First-principles data

| Formula | Case | Functional | Remark | Result |
|---|---|---|---|---|
| α-cristobalite SiO2(101) with 2.4 OTMS and 2.4 OH per nm² | reaction O-H* + ZnEt2 → O-ZnEt* + C2H6 (first ligand exchange), cell area 1.63 nm² | rev-vdW-DF2//r2SCAN+rVV10 | r2SCAN+rVV10 missed its lab check on barriers | forward barrier from the adsorbed state 0.87 eV; TS energy relative to isolated reactants 0.26 eV; reverse activation energy relative to the adsorbed products 1.74 eV; maximum rise in energy from any state to a later one on the full reaction and desorption profile 0.87 eV |
| otherwise hydrogen-covered germanium (001)-(2×1) surface | reaction InCl3(g) → InCl2* + Cl* (dissociative adsorption) at the two atoms of one dimer (bare Ge and bare Ge), 2.56 nm² supercell | r2SCAN+rVV10 | this method missed its lab check on barriers; a higher saddle may lie on the way; no saddle was found | forward barrier from the beginning of the reaction path 0.14 eV |
| hydroxylated α-Al2O3(0001) with 5.1 μ1-OH and 5.1 μ-OH per nm² | etch step *Al + *OH + HCl(g) → *Al-Cl + H2O(g) (HCl turning OH into H2O), cell area 1.37 nm² | RPBE//r2SCAN+rVV10 | not checked against measurements; a barrierless path may exist; a higher saddle may lie on the way; the saddle covers only a later part of the step | forward barrier from the starting geometry of the path 0.05 eV; TS energy relative to isolated reactants -0.10 eV; largest forward energy span between any two states of the reaction profile, including desorption 0.13 eV |
| β-phase Si3N4(0001) at coverages of 6.0 NH2 nm⁻² and 6.0 NH nm⁻² | reaction N-AlEt2* + NH3 + NH3 → N-AlEt(NH2)* + C2H6 + NH3 (co-reactant's ligand exchange; following N-H* + AlEt3 → N-AlEt2* + C2H6; the grafted Al is bonded to one N and two NH2 of the surface), cell area 1.50 nm² | HSE06-D3(BJ)//r2SCAN+rVV10 with a ωB97M-V cluster correction | r2SCAN+rVV10 missed its lab check on barriers; other bonds change too | forward barrier from the adsorbed state 1.50 eV |
| 2×1-reconstructed silicon (100) surface with each dimer capped by one OH and one H, every OH at the same end along the row | reaction O-H* + ZrCp(NMe2)3 → O-Zr(C5H5)(NMe2)2* + HNMe2 (first ligand exchange), cell area 1.18 nm² | rev-vdW-DF2//r2SCAN+rVV10 | r2SCAN+rVV10 missed its lab check on barriers; a barrierless path may exist; the saddle may be that of another motion | energy barrier from an intermediate 0.08 eV; TS energy relative to isolated reactants -1.04 eV; reverse activation energy relative to the adsorbed products 0.65 eV; maximum rise in energy from any state to a later one on the full reaction and desorption profile 0.23 eV |